DFT results

According to EAM (force field), gamma-CuTi-type AgTi (1 0 1) (8.1 Å film) has a surface formation energy of 1.26 J/m^2.

At the DFT-PBEsol level, FeGaSc4 (1 1 0) in C2/c (12.5 Å film) shows a surface formation energy of 1.18 J/m^2.

According to DFT-r2SCAN, the (010) surface of Hg5Se3Te2 in Imm2 (11.1 Å film) has a surface formation energy of 0.22 J/m^2.

At the DFT-PBEsol level, CHfTeZr (11-20) in P-3m1 (8.7 Å film) shows a surface formation energy of 1.84 J/m^2.

At the DFT (LDA) level, AlPt8 (1 0 0) in I4/mmm (4.1 Å film) (remark: doubtful: it includes the strain energy of another functional's geometry) shows a surface formation energy of 2.96 J/m^2.

At the DFT-r2SCAN level, PtTa (0 1 0) in Cmcm (10.4 Å film) shows a surface formation energy of 2.26 J/m^2.

According to MACE-MPA-0 (machine-learned potential), PbSe2 (1 0 0) in I4/mcm (9.6 Å film) has a surface formation energy of 0.22 J/m^2.

According to PET-OMat-S (machine-learned potential), PbYb (1 0 1) in P4/mmm (11.0 Å film) has a surface formation energy of 0.57 J/m^2.

At the DFT (LDA) level, the (010) surface of Sc5ZrN6 in C2/m (4.8 Å film) (remark: doubtful: it includes the strain energy of another functional's geometry) shows a surface formation energy of 3.33 J/m^2.

According to SCAN+rVV10, Cu2InSc2 (1 0 0) in P4/mbm (10.7 Å film) (remark: doubtful: it includes the strain energy of another functional's geometry) has a surface formation energy of 1.77 J/m^2.

At the r²SCAN+SOC level, the (101) surface of SrCa4Mg in P4/mmm (11.6 Å film) (remark: doubtful: it includes the strain energy of another functional's geometry) shows a surface formation energy of 0.58 J/m^2.

According to DFT-HSE06, Ni3Ta2 (1 0 0) in P4/nmm (4.7 Å film) (remark: doubtful: it includes the strain energy of another functional's geometry) has a surface formation energy of 3.18 J/m^2.

According to DFT-r2SCAN, Ni2RhRu (1 0 0) in I-4m2 (3.6 Å film) has a surface formation energy of 2.71 J/m^2.

At the HSE12 level, Ru3W (1 0 0) in I4/mmm (3.8 Å film) (remark: doubtful: it includes the strain energy of another functional's geometry) shows a surface formation energy of 3.29 J/m^2.

At the PET-OMAD-S (machine-learned potential) level, AgSn (1 1 0) in I4/m (15.0 Å film) shows a surface formation energy of 0.49 J/m^2.

According to PBEsol+D3(BJ), GeHgSe (1 0 0) in Pmn2_1 (7.8 Å film) (remark: doubtful: it includes the strain energy of another functional's geometry) has a surface formation energy of 0.52 J/m^2.

According to EAM (force field), FeNi6 (10-11) in R-3 (8.2 Å film) has a surface formation energy of 2.06 J/m^2.

At the MACE-MPA-0 (machine-learned potential) level, Au2MnSn6 (1 0 0) in Immm (9.0 Å film) shows a surface formation energy of 0.49 J/m^2.

At the r²SCAN+rVV10 level, the (010) surface of MgCdZnTe3 in Imm2 (8.9 Å film) shows a surface formation energy of 0.41 J/m^2.

According to DFT-HSE06, BCo3 (1 0 0) in Pnma (5.1 Å film) (remark: doubtful: it includes the strain energy of another functional's geometry) has a surface formation energy of 2.09 J/m^2.

At the HSEsol level, the (010) surface of La6NO5 in C2/m (16.3 Å film) (remark: doubtful: it includes the strain energy of another functional's geometry) shows a surface formation energy of 1.36 J/m^2.

At the DFT (LDA) level, the (001) surface of FeAl5 in Pmma (20.8 Å film) (remark: doubtful: it includes the strain energy of another functional's geometry) shows a surface formation energy of 1.46 J/m^2.

At the DFT-PBEsol level, Ni3Sn2Zr2 (11-20) in R3m (10.9 Å film) shows a surface formation energy of 1.79 J/m^2.

At the PET-OMat-S (machine-learned potential) level, La3RuTe (0 1 0) in C2/m (4.3 Å film) shows a surface formation energy of 0.56 J/m^2.

At the DFT-r2SCAN level, the (100) surface of RuIr2Cu2Al4 in I-4m2 (8.1 Å film) shows a surface formation energy of 0.44 J/m^2.

At the DFT (LDA) level, the (11-20) surface of CaPtAs in P-6m2 (4.2 Å film) (remark: doubtful: it includes the strain energy of another functional's geometry) shows a surface formation energy of 1.04 J/m^2.

According to DFT-HSE06, IrMgSc2 (1 1 0) in Fm-3m (9.4 Å film) (remark: doubtful: it includes the strain energy of another functional's geometry) has a surface formation energy of 1.38 J/m^2.

At the DFT-r2SCAN level, HfSiTa (1 0 0) in P4/nmm (7.6 Å film) shows a surface formation energy of 2.63 J/m^2.

At the DFT-HSE06 level, AsB2Nb4Sn (11-20) in P-6m2 (8.3 Å film) (remark: doubtful: it includes the strain energy of another functional's geometry) shows a surface formation energy of 2.67 J/m^2.

According to DFT-PBEsol, CuGeTi (11-20) in P6_3mc (8.1 Å film) has a surface formation energy of 1.81 J/m^2.

At the rigid-ion Morse (force field) level, orthorhombic O3SnSr (0 0 1) in Pnma (11.4 Å film) (remark: doubtful) shows a surface formation energy of 1.71 J/m^2.

According to SevenNet-l3i5 (machine-learned potential), Ba2Zn (1 0 1) in I4/mcm (11.0 Å film) has a surface formation energy of 0.19 J/m^2.